Simulation summary

MgGeAs$_2$ (space group I$\bar{4}$2d); derived from r²SCAN and from AFQMC on cohesion (with the RPA's size correction); AFQMC cohesive energy density: 0.131 eV/Å³
alpha-SrCN$_2$; derived from r²SCAN and from AFQMC on cohesion (with the RPA's size correction); AFQMC cohesive energy density: 0.338 eV/Å³